Simulation summary

With PBEsol on HSE06 geometries, we obtain for a V_Ga center in β-gallium(III) oxide (C2/m) (charge 0, spin 1/2, on the Ga site with 4 O at a mean 1.84 Å, about C1 symmetry, nucleus: Ga with 5 O at 1.87 to 2.08 Å, part of the defect, 3.19 Å from the atom with the most spin) (remark: this charge is never the stable one) a quadrupole coupling eQVzz/h of ⁶⁹Ga of -26.0 MHz and a net spin on the atom (in its Voronoi cell) of -0.001 electrons. Calculations on the V_Ga–V_N pair in wurtzite gallium nitride (P63mc) (charge +3, spin 3/2, about Cs symmetry, nucleus: Ga with 4 N at 1.93 to 1.94 Å, 1.93 Å from the atom with the most spin) with PBEsol on HSE06 geometries (remark: a state with opposed spins is lower; the ground state is unsure) yield a quadrupole coupling eQVzz/h of ⁶⁹Ga of -6.64 MHz and a net spin on the atom (in its Voronoi cell) of 0.000 electrons. With DD-PBE0 on HSE06 geometries, we obtain for Cr on Ga's site in InGaZnO4 (P2/m) (Ga and Zn ordered in rows, charge +1, spin 1, about Cs symmetry, nucleus: Ga with 4 O at 1.87 to 1.88 Å, 3.18 Å from the atom with the most spin) a quadrupole coupling eQVzz/h of ⁶⁹Ga of 9.26 MHz and a net spin on the atom (in its Voronoi cell) of 0.004 electrons.